GLLB-SC run on Zn4Sn2SiGeN8 (P1, triclinic) finished: me* = 0.18 m₀
PET-OMat-S (machine-learned potential) run on TaNbP2 (Cm) finished: V/N = 16 Å3/atom
PET-OMat-S (machine-learned potential) run on MnNiAl2 (P4/mmm, tetragonal) finished: V/N = 13 Å3/atom
DFT (PBE) run on LuZrAu4 (C2/m), (100) surface, 17.8 Å film finished: electron work function = 4.8 eV
DFT (PBEsol) run on (001)-oriented rock-salt lithium chloride surface, film 10.2 angstroms in thickness finished: distance between the top and bottom atomic planes of the slab = 7.747 Å
r²SCAN+SOC run on WIrO4 (I4_1md, tetragonal), neutral antisite Ir on the W sublattice, supercell size: 24 atoms, reference: pure elements (remark: doubtful: it includes the strain energy of another functional's geometry) finished: formation energy E_f = 2.5 eV
DFT (PBE) run on InAlS3 (R-3, rhombohedral) finished: elastic-constant Debye temperature TD = 353.9 K
DFT (PBEsol) run on (110)-oriented RuIr surface (P4/mmm, tetragonal), film 9.6 angstroms in thickness (remark: doubtful: it includes the strain energy of another functional's geometry) finished: E_surf = 3.5 J m⁻²
DFT (PBEsol) run on WTiC2 (P-6m2, hexagonal) finished: N(E) within ~0.4 eV of EF = 0.389 states/eV per atom
SevenNet-0 (machine-learned potential) run on ordered Ta0.25Nb0.75N (P-6m2, hexagonal) finished: enthalpy of formation = -1.0 eV/atom
DFT-LDA run on (100)-oriented TiMo surface (Cmmm, orthorhombic), film 10.9 angstroms in thickness finished: N(E) within ~0.2 eV of EF = 1.261 states/eV per atom
HSE06@PBE run on ferroelectric LiNbO3 (R3c), (11-20) surface, 10.4 Å film finished: calculated direct band gap = 5.037 eV [experiment: bulk LiNbO3 (R3c): smallest direct gap = 3.8 eV (single crystal, optical absorption)]
optB88-vdW run on ordered GeTe0.75Se0.25 (R3m, rhombohedral) finished: bulk modulus B0 = 36 GPa
MACE-MPA-0 (machine-learned potential) run on rock-salt barium sulfide (Fm-3m, cubic), neutral O at an interstitial site, 32-atom supercell, S-rich conditions finished: formation energy E_f = -1.2 eV
DFT (PBEsol) run on (110)-oriented La2Co3 surface (Cmce, orthorhombic), film 4.3 angstroms in thickness finished: electron work function = 2.3 eV
DFT (PBEsol) run on InCu7O4 (C2/m, monoclinic), N-for-O substitution (4-fold site), 1 out of 12 finished: unit cell dimension a = 6.530 Å, cell length b = 5.845 Å, cell parameter along the c axis = 8.757 Å, average of the 4 shortest interatomic distances from the doping site = 1.808 Å, relative change in volume per atom = -1.527 %
DFT (PBEsol) run on pyrite copper disulfide finished: N(E) within ~0.4 eV of EF = 0.509 states/eV per atom
DFT (PBE) run on CuPt-ordered GaAs0.5Sb0.5, S-for-As substitution, 1 out of 7 finished: unit cell dimension a = 4.262 Å, cell parameter along the c axis = 20.62 Å, average of the 4 shortest interatomic distances from the doping site = 2.566 Å, relative change in volume per atom = 0.636 %
DFT-LDA run on CsRb3Ba4I12 (Pm, monoclinic) (remark: doubtful: it includes the strain energy of another functional's geometry) finished: enthalpy of formation = -2.0 eV/atom
PBE0@PBE run on (001)-oriented BaSeS3 surface (P2_1/m, monoclinic), film 20.4 angstroms in thickness finished: calculated band gap = 2.6 eV
optB86b-vdW run on wurtzite AlN (P63mc), (10-10) surface, 13.6 Å film finished: calculated direct band gap = 2.802 eV [experiment: bulk AlN (wurtzite, P63mc): band gap = 6.2 eV (300 K, direct)]
DFT (PBEsol) run on EuPd2Si2 (I4/mmm, tetragonal) finished: total magnetic moment per atom = 1.4 μ_B/atom
DFT (PBEsol) run on A15 Nb3Sn (Pm-3n) finished: N(E) within ~0.4 eV of EF = 1.156 states/eV per atom
r2SCAN meta-GGA run on hexagonal-diamond Ge (P63/mmc), (11-20) surface, 10.0 Å film, hydrogen-capped finished: ionization potential = 4.6 eV